Simulation summary

With vdW-DF-cx, we obtain for Na₄RuIrO₆ (C2) (at 4 GPa) a magnetic moment per atom of 0.2 Bohr magnetons per atom.

With PBEsol, we obtain for Zn₄SSe₂Te (Pmm2) (-2% uniaxial strain along [100]) a computed electronic band gap of 0.9 eV.

Calculations on Zr₂SiGe (C2/m) with PBEsol yield a volume of 18 Å^3/atom.

Calculations on MoNbTi₂O₈ (C2/m) (-3% biaxial strain in the (010) plane, other dimensions held) with PBE yield a magnetic moment per atom of 0.2 Bohr magnetons per atom.

With SevenNet-l3i5 (machine-learned potential), we obtain for HfZrO₄ (P4̄m2) (-1.6% uniaxial strain along [001]) a volume of 11 Å^3/atom.

Calculations on LaTiAl4 (P6/mmm) (+3% uniaxial strain along [11-20]) with PET-MAD-S 1.6 (machine-learned potential) yield a min. optical phonon freq. at Γ (imag. as negative) of 104.9 cm-1.

Calculations on K₂HgF₄ (I4/mmm) with LDA yield a hole effective mass (harmonic mean over directions) of 0.784 m0.

With PBE, we obtain for InGa₃O₆ (Cm) (-3% uniaxial strain along [100]) a d_max from O to its first coordination shell of 2.225 angstrom and an average transverse strain of 0.885 %.

With PBE, we obtain for Zn₃S₂Se (P3m1) (at 3 GPa) a hole effective mass (harmonic mean over directions) of 0.336 m0.

Calculations on Li₂AgAl (F4̄3m) (on the lattice of Li2AgIn) with PET-OMAD-S (machine-learned potential) yield an isotropic aggregate V_P of 3.987 km s⁻¹, a v_t (polycrystal) of 2.342 km s⁻¹ and an elastic Debye temperature θ_D of 300.3 K.

With PBE, we obtain for Fe₂CuNi₅ (Pmmm) (+1% biaxial strain in the (001) plane, other dimensions held) a mean nearest-neighbour distance of 2.508 angstrom, a smallest first-neighbour distance of copper of 2.531 angstrom and a d_max from Cu to its first coordination shell of 2.576 angstrom.

Calculations on NbW₆ (Fmmm) with GFN1-xTB (tight binding) yield a volume of 17 Å^3/atom.

With vdW-DF-cx, we obtain for Hf₃S₄Se₂ (P3m1) a hole effective mass (harmonic mean over directions) of 0.303 m0.

Calculations on HfNb₇N₈ (P2/m) with PBEsol yield an average nearest-neighbor distance at the 6-coordinate Hf site of 2.189 angstrom.

Calculations on B2 PdLi (-1% biaxial strain in the (001) plane) with PBEsol yield a mass per unit volume of 7.339 g/cc, a mean nearest-neighbour distance of 2.554 angstrom, a smallest first-neighbour distance of lithium of 2.554 angstrom, a d_max from Li to its first coordination shell of 2.554 angstrom and a (001) out-of-plane strain of 1.551 %.

Calculations on HfMoFe₂Sb₂ (R3m) (+1% biaxial strain in the (0001) plane) with PET-OMAD-S (machine-learned potential) yield a volume of 17 Å^3/atom.

With PBE+D3(BJ), we obtain for NbWS3Te (P3m1) (+3% biaxial strain in the (0001) plane) a (0001) out-of-plane strain of -1.972 %.

With HSE06@PBE, we obtain for MgIr₂O₄ (Fd3̄m) (+3% biaxial strain in the (001) plane) a computed lowest direct band-gap energy E_dir of 2.469 eV.

Calculations on LiBe₂CdGe (P4/nmm) with PET-OMAD-S (machine-learned potential) yield an E_form of 0.2 eV/atom.

Calculations on epsilon-FeSi with PBE yield a volume of 11 Å^3/atom.

With PBE+D3(BJ), we obtain for L10 AuCu (P4/mmm) (remark: doubtful) a ⟨v_F⟩ of 10.85 10⁵ m/s.

With LDA, we obtain for Mg₂TiO₄ (P4₁22) (-4.5% biaxial strain in the (001) plane) an electron band mass of 2.67 m0.

With MACE-MPA-0 (machine-learned potential), we obtain for FePt4Co3 (P-4m2) (+1.5% biaxial strain in the (001) plane, other dimensions held) a strain energy of 9.616 meV per atom and an avg. in-plane stress (+ = tension) of 7.200 GPa.

Calculations on Ga₂AlAs₂Sb (I4̄m2) (+0.5% biaxial strain in the (001) plane) with PBE yield a (001) out-of-plane strain of -0.461 %.

With HSE06@PBE, we obtain for NaAg₂SbS₄ (I4̄2m) a computed lowest direct band-gap energy E_dir of 1.704 eV.

With PBE, we obtain for RuSi2 (Fm-3m) (remark: without LO-TO splitting) a highest phonon wavenumber at q = 0 (without LO–TO splitting) of 251 cm-1.

Calculations on ZrTi₂PdSi₄ (Pm) (+1.5% biaxial strain in the (010) plane, other dimensions held) with PBEsol yield a mean nearest-neighbour distance of 2.512 angstrom, a smallest first-neighbour distance of palladium of 2.468 angstrom and a d_max from Pd to its first coordination shell of 2.846 angstrom.

Calculations on PtCoOSe (R3m) with PBEsol (remark: doubtful) yield a density of states within about 0.2 eV of the Fermi energy of 0.479 states/eV per atom.

With PBEsol, we obtain for Li₃Co₂NiO₆ (C2/m) (-0.8% biaxial strain in the (001) plane) an a of 12.38 angstrom, a b-axis length of 2.786 angstrom, a lattice constant c of 5.676 angstrom, a mass per unit volume of 5.099 g/cc, a mean nearest-neighbour distance of 1.927 angstrom and a smallest first-neighbour distance of lithium of 1.991 angstrom.

With LDA, we obtain for Eu₃PBi (P6̄m2) a computed electronic band gap of 0.0 eV.

Calculations on Pb₂SnTiO₆ (P4mm) with r2SCAN yield a volume of 13 Å^3/atom.

Calculations on Cd₃ZnTe₄ (Cm) (+3% biaxial strain in the (001) plane, other dimensions held) with LDA yield a hole effective mass (harmonic mean over directions) of 0.154 m0, a strain energy of 17.23 meV per atom and an avg. in-plane stress (+ = tension) of 2.677 GPa.